{"formula": "Mn₃WO₆", "sg": "R-3", "case": "(01-12) slab", "xc": "r2SCAN+U", "surface energy [J/m2]": 0.92}
{"formula": "Ho5Tl4", "sg": "P63/mcm", "case": "(11-21) surface", "xc": "r2SCAN", "surface energy [J/m2]": 1.11}
{"formula": "SrAg2Au", "sg": "I4/mmm", "case": "(211) surface", "xc": "r2SCAN", "remark": "perhaps lowered by a distortion", "surface energy [J/m2]": 0.41}
{"formula": "CdGa₁₀O₁₆", "sg": "R3m", "case": "(0001) slab", "xc": "r2SCAN", "surface energy [J/m2]": 0.86}
{"formula": "MgAuIn", "sg": "P-62m", "case": "(30-32) slab", "xc": "r2SCAN+rVV10", "surface energy [J/m2]": 0.91}
{"formula": "Na₃Mg₂F₇", "sg": "I4/mmm", "case": "(110) slab", "xc": "r2SCAN+rVV10", "remark": "perhaps lowered by a distortion", "surface energy [J/m2]": 0.66}
{"formula": "Y₂Si", "sg": "Cmcm", "case": "(132) slab", "xc": "r2SCAN", "surface energy [J/m2]": 1.12}
{"formula": "Ba17CdCr12S36", "sg": "P1", "case": "(1-20) surface", "xc": "r2SCAN", "surface energy [J/m2]": 0.59}
{"formula": "beta-NbPt₃", "case": "(12-2) slab", "xc": "r2SCAN", "surface energy [J/m2]": 2.15}
{"formula": "B2 CoGa", "case": "(110) slab, spin-paired calculation", "xc": "r2SCAN", "surface energy [J/m2]": 1.61}
{"formula": "Mg₇Zn₁₆SnS₂₄", "sg": "Pm", "case": "(010) slab", "xc": "r2SCAN", "surface energy [J/m2]": 0.41}
{"formula": "alpha-PbBiVO₅", "case": "(1-10) slab", "xc": "r2SCAN", "surface energy [J/m2]": 0.28}
{"formula": "Ca₂CeO₄", "sg": "Pbam", "case": "(101) slab", "xc": "r2SCAN", "surface energy [J/m2]": 1.01}
{"formula": "hcp La", "sg": "P63/mmc", "case": "(0001) surface", "xc": "r2SCAN", "surface energy [J/m2]": 0.67}
{"formula": "ordered Mg₀.₂₅Zn₀.₇₅Se₀.₀₆₂₅S₀.₉₃₇₅", "sg": "R3m", "case": "(11-20) slab", "xc": "r2SCAN", "surface energy [J/m2]": 0.56}
{"formula": "InAl3Sb4", "sg": "P-43m", "case": "(110) surface", "xc": "r2SCAN+rVV10", "surface energy [J/m2]": 0.70}
{"formula": "ZrOS", "sg": "P2₁3", "case": "(111) slab", "xc": "r2SCAN", "surface energy [J/m2]": 0.86}
{"formula": "CePd₅As", "sg": "R-3", "case": "(01-15) slab", "xc": "r2SCAN", "surface energy [J/m2]": 1.39}
{"formula": "TiTa₄Nb₄", "sg": "I4/mmm", "case": "(101) slab", "xc": "r2SCAN+rVV10", "surface energy [J/m2]": 2.75}
{"formula": "CdZnGe2As4", "sg": "I-4", "case": "(102) surface", "xc": "r2SCAN+rVV10", "surface energy [J/m2]": 0.79}
{"formula": "A15 Cr₃Ir", "case": "(110) slab", "xc": "r2SCAN", "surface energy [J/m2]": 2.44}
{"formula": "NaGeTe₂", "sg": "P-1", "case": "(010) slab", "xc": "r2SCAN+rVV10", "surface energy [J/m2]": 0.39}
{"formula": "Pd2Tl", "sg": "Pnma", "case": "(100) surface", "xc": "r2SCAN", "surface energy [J/m2]": 0.99}
{"formula": "GaSiO₃", "sg": "I4₁/a", "case": "(100) slab", "xc": "r2SCAN", "surface energy [J/m2]": 0.92}
{"formula": "FeB-type LaCu", "case": "(210) slab", "xc": "r2SCAN", "surface energy [J/m2]": 0.93}
{"formula": "zircon-type ScAsO₄", "case": "(100) slab", "xc": "r2SCAN", "surface energy [J/m2]": 0.69}
{"formula": "CrB₂", "sg": "R-3m", "case": "(10-17) slab", "xc": "r2SCAN", "surface energy [J/m2]": 2.77}
{"formula": "AlN", "case": "(11-20) slab", "xc": "r2SCAN", "surface energy [J/m2]": 2.51}
{"formula": "BaCoO₂", "sg": "P3₁21", "case": "(01-12) slab", "xc": "r2SCAN+rVV10", "surface energy [J/m2]": 0.79}
{"formula": "PrCrGe₃", "sg": "P6₃/mmc", "case": "(20-21) slab", "xc": "r2SCAN", "surface energy [J/m2]": 0.97}
{"formula": "In₃₁OsTe₁₆S₃₂", "sg": "Cm", "case": "(110) slab", "xc": "r2SCAN+rVV10", "remark": "may be polar", "surface energy [J/m2]": 0.51}
{"formula": "AgCuZnSiTeS₃", "sg": "P1", "case": "(100) slab", "xc": "r2SCAN", "surface energy [J/m2]": 0.38}